Calculated properties

B1 ZnO, -0.8% equibiaxial strain in (001) | PBEsol | static permittivity: 25.8; vs expt.: unstrained ZnO (hexagonal, P63mc): static permittivity = 8.2
BaSb2O6 [P-31m], under biaxial strain of -3.6% in the (11-20) plane, other dimensions fixed | PBEsol | static permittivity: 9.2
4H-SiC [P63mc], -2.4% biaxial strain in the (0001) plane, other dimensions held | PBEsol | static permittivity: 10.4; vs expt.: unstrained SiC (4H, P63mc): static permittivity = 10 (300 K)
YSc2InN4 [I-4m2], +1.5% equibiaxial strain in (001) | PBEsol (remark: doubtful) | static permittivity: 147.7
delafossite ScCuO2 [R-3m] | PBEsol | static permittivity: 13.5
AlF3 [Pm-3m] | PBEsol | static permittivity: 4.7; vs expt.: AlF3 (R-3c): static permittivity = 6
InGaS2 [P6_3mc] | PBE+D3(BJ) (remark: doubtful) | static permittivity: 9.4
cubic perovskite RbCdF3 | PBEsol | static permittivity: 17.9